Sn2GeSi (P3m1) | RPBE | density of states within about 0.4 eV of the Fermi level 0.129 states/eV per atom
Ta2Nb3N5 (P-6m2) | vdW-DF2 | density of states within about 0.4 eV of the Fermi level 0.100 states/eV per atom